Simulation summary

1. vacuum-separated HfO2 (011) slab containing 8 cation planes and constructed from the non-centrosymmetric orthorhombic structure (space group Pca2_1), polar axis c, with 3 H2O taken up on each face per 37 Å² cell: one-shot HSE06 on r²SCAN+rVV10 orbitals and geometries (remark: the same calculation in r2SCAN+rVV10 missed its lab check; includes the effect of the field from its faces' net charge; the bare film is only metastable) energy change from the bare film (per H2O taken up, negative if favorable) -1.269 eV
2. free-standing ZrO2 slab (parent phase: tetragonal P42/nmc, orientation: (110), cation layers: 6), indexed on a 3.6 × 3.6 × 5.2 Å cell, with 1 × (3 O replaced by 2 N) on each face per 26 Å² cell: LDA on r²SCAN+rVV10 geometries (remark: not checked against measurements; the bare film is only metastable; it may have no barrier to the lower form; only metastable) energy change from the bare film (per 3 O replaced by 2 N, taking up NH3 and giving off H2O, negative if favorable) 4.732 eV
3. a free-standing (001) film of 6 cation layers cut from polar orthorhombic (Pca21) Hf0.5Zr0.5O2, polar axis c, Hf and Zr in alternate planes, with 2 × (O replaced by NH) on each face per 26 Å² cell, faces named by its polarization as cut: HSE06 on r²SCAN+rVV10 geometries (remark: not checked against measurements; the film left that phase as it relaxed, and what it became depends on the search; rough, as the bare film leaves this phase) energy change from the bare film (per O replaced by NH, taking up NH3 and giving off H2O, negative if favorable) 0.993 eV